Q: What does PET-OMAD-S (machine-learned potential) give for ordered LiI0.25Cl0.75 (Pm-3m) (remark: doubtful: the cell and its end members may not have kept one structure)?
A: The energy of mixing ΔE_mix (reference states: LiCl and LiI, both in space group Fm-3m) is 68.80 meV atom⁻¹.